Computed values

rutile iron difluoride (P42/mnm, #136) | r2SCAN+U | ρ_calc: 4.24 g cm⁻³ | E_compound − E_competing phases: -193 meV atom⁻¹ [observed: density = 4.28 g/cm³ (rutile)]
Y2Mn2GaSi (P4mm) | r²SCAN | ρ_calc: 5.32 g cm⁻³ | E_compound − E_competing phases: 5 meV atom⁻¹ | cohesive energy per atom: 4.29 eV/atom | electronic DOS g(EF): 0.63 per eV per atom
MnFe6PtN2 (I4/mmm, #139) | r²SCAN | ρ_calc: 8.98 g cm⁻³ | cohesive energy per atom: 4.86 eV/atom | electronic DOS g(EF): 0.299 per eV per atom
L10 MnPd | r²SCAN | ρ_calc: 9.12 g cm⁻³ | E_compound − E_competing phases: -82 meV atom⁻¹ | cohesive energy per atom: 4.21 eV/atom | electronic DOS g(EF): 0.11 per eV per atom
Co2TiGe (Fm-3m, #225) | r²SCAN | ρ_calc: 8.10 g cm⁻³ | E_compound − E_competing phases: -50 meV atom⁻¹ | cohesive energy per atom: 5.01 eV/atom | electronic DOS g(EF): 0.20 per eV per atom
Mn2Fe9Co9 (P4/mmm, #123) | r²SCAN | ρ_calc: 8.28 g cm⁻³ | E_compound − E_competing phases: 5 meV atom⁻¹ | cohesive energy per atom: 4.76 eV/atom | electronic DOS g(EF): 0.20 per eV per atom
Ba8Sb4H2O (I4/mmm) | r2SCAN+rVV10 | ρ_calc: 5.25 g cm⁻³ | E_compound − E_competing phases: 5 meV atom⁻¹ | cohesive energy per atom: 3.87 eV/atom
Mn4Ru2TlTe2 (P4/nmm, #129) | r²SCAN | ρ_calc: 7.76 g cm⁻³ | cohesive energy per atom: 3.83 eV/atom | electronic DOS g(EF): 0.65 per eV per atom
Hf2OsIrP2 (P-62m, #189), spin-restricted | r²SCAN | ρ_calc: 14.68 g cm⁻³ | cohesive energy per atom: 6.83 eV/atom | electronic DOS g(EF): 0.286 per eV per atom
ZnTh(BO3)2 (P-4n2, #118) | DFT-LDA | ρ_calc: 5.72 g cm⁻³
Mn6NiZnSn (Imm2, #44) | r²SCAN | ρ_calc: 7.23 g cm⁻³ | E_compound − E_competing phases: 32 meV atom⁻¹ | cohesive energy per atom: 3.28 eV/atom | electronic DOS g(EF): 0.44 per eV per atom
BaLaFe2O6 (Fm-3m, #225) | r²SCAN | ρ_calc: 6.67 g cm⁻³ | E_compound − E_competing phases: 53 meV atom⁻¹ | cohesive energy per atom: 5.71 eV/atom | electronic DOS g(EF): 0.15 per eV per atom